First-principles data

Be2F8K2Sr (R-3m, no. 166) by r²SCAN → gap slope with pressure 117 meV/GPa, calculated gap slope with log volume -5.81 eV, calculated least direct gap slope with log volume -5.79 eV, hydrostatic bulk modulus 49.6 GPa
Ag2Cl9Cs3Ni (P-3m1, no. 164) by HSE → calculated band gap 0.00 eV